Calculated properties

| Compound | Space group | System | Theory | Remark | Result |
|---|---|---|---|---|---|
| gaseous HNCO | - | name: isocyanic acid | G0W0@ωB97X-D3(BJ)//ωB97X-D3(BJ) | - | binding energy of the occupied level numbered 1 from the HOMO, degenerate sets counted once 11.8 eV; binding energy of the occupied level numbered 2 from the HOMO, degenerate sets counted once 12.5 eV; binding energy of the occupied level numbered 3 from the HOMO, degenerate sets counted once 16.4 eV; binding energy of the occupied level numbered 4 from the HOMO, degenerate sets counted once 17.8 eV |
| gas-phase reaction MoCl5 + Si(NH2)(OSiH3)3 → Mo(NH2)Cl4 + SiCl(OSiH3)3 | - | second reactant: a molecular model of an amino group on oxide; surface modeled: silicon oxynitride | ωB97X-D3(BJ) | - | 298 K reaction entropy at 1 bar -9.7 J/(mol K) |
| the reaction cyclo[C(CH2)CHCCHCH]* → cyclo[C(CH2)CCCHCH]* + H* on Al-terminated D023-ZrAl3(110) | - | - | optB88-vdW//rev-vdW-DF2 | not checked against measurements | ΔEr (each adsorbed species calculated separately) -0.17 eV |
| CH3CH2I* → C2H5* + I* on Mo(110) already carrying 2.7 × 10¹⁴ CH2CHCH2/cm² | - | slab cell with a surface area of 1.12 nm² | harmonic transition-state theory on r²SCAN+rVV10//rev-vdW-DF2 | the same calculation in rev-vdW-DF2 missed its lab check on clean surfaces' barriers; any barrier to entering the layer is left out | log10 γ (reaction probability per gas-phase collision with the surface, no blocking by the layer, 300 °C) 0.0 |
| proton bonded to a lattice O at the 180° DW on (110) in tetragonal PbTiO3 | - | epitaxially strained to SrTiO3 (a and b fixed), charge state q = +1, defect at fractional coordinates (0.5, 0.5, 0) of the non-polar parent cell, one defect per 91 Å² of wall | PBEsol on r²SCAN+rVV10 geometries | not checked against measurements | energy barrier for moving the defect-free domain wall over the same wall area 0.330 eV |
| a-In-Zn-O (cation ratio In:Zn = 5:1) | - | In atom (bonded to 6 O at 2.07 to 2.33 Å), quenched sample no. 4, free of defects | LAK on r²SCAN geometries | such values missed their lab check, which had only other elements; a learned potential made the glass | ¹¹⁵In nuclear quadrupole coupling constant (C_Q) -176 MHz |
| W2C (tungsten hemicarbide) | P-31m | O at a vacancy trap on the C sublattice, most favorable of the nonequivalent C sites, O surrounded by 4 W and 2 C, counting the cost of creating the vacancy, O supplied by H2O with H2 evolution, C chemical potential from its elemental phase | RPBE on rescaled r²SCAN geometries | not checked against measurements | dissolution energy neglecting zero-point vibrations 1.89 eV; zero-point-corrected dissolution energy (zero-point term from r²SCAN) 1.72 eV |
| β-Si3N4 | P63/m | interstitial Rh, charge +2, spin 1/2, about Ci symmetry, nucleus: N with 3 Si at 1.78 to 1.80 Å and 1 Rh at 2.29 Å, 2.29 Å from the atom with the most spin, mean of 2 alike, the lower in isotropic coupling's size of 2 such | DD-PBE0 on HSE06 geometries | the sign means little, as η is near 1 | e²Qq/h (¹⁴N) -0.68 MHz |